Simulation summary

MoGeSi in I4mm by DFT (PBEsol) -> density of states within about 0.2 eV of the Fermi level 0.139 states/eV per atom
Mn$_{2}$FeSn in Ama2 by DFT (PBEsol) -> density of states within about 0.2 eV of the Fermi level 0.819 states/eV per atom, spin polarisation near the Fermi level 24.66 %, largest spin moment on one atom 1.801 μB
TiSe in Pnma, (100) surface, 6.4 Å film by DFT-LDA (remark: doubtful: the cells may differ in a second way, such as a distortion that only some of them made, so their differences needn't come from the stated change) -> density of states within about 0.2 eV of the Fermi level 0.910 states/eV per atom
Mn$_{2}$CoNi in P4/mmm, (110) face, 8.1-Å-thick slab by DFT (PBE) -> density of states within about 0.2 eV of the Fermi level 1.089 states/eV per atom, spin polarisation near the Fermi level 34.13 %, largest spin moment on one atom 3.541 μB